Task: estimate the r2SCAN result for As in a void of the film (site 2, with 2 Ti, 2 Ge and 3 Si as neighbours) at a contact of amorphous Ti0.50(Si,Ge)0.50 on Si0.5Ge0.5, sample 5.
Answer: volume added by the dopant 13.0 Å³, energy left once the dopant is taken out 0.0011 eV and volume change left once the dopant is taken out, in size 0.31 Å³

Task: estimate the PET-MAD (a learned potential, grain ang: 20, relaxed ang: 16) result for the Cu Σ3(112) grain boundary.
Answer: boundary energy 0.647 J/m² and excess volume 0.0812 Å

Q: What does HSE06 give for S hopping along Si⁴⁺-NH(for O)-Si⁴⁺ in amorphous SiO2, model A (across 31: Si-O-Si 142°)?
A: The formation energy relative to the atom in crystalline Si is 0.435 eV and the energy change in the hop is -0.0999 eV.

Q: What does a tunnelling model on HSE06 + SOC give for the gallium impurity occupying silicon site 4 in plane 3, surrounded by 4 Si, at an amorphous Ti0.50Si0.50 contact on silicon (sample 14)?
A: The log10 of the contact resistivity in Ω cm² is -8.88.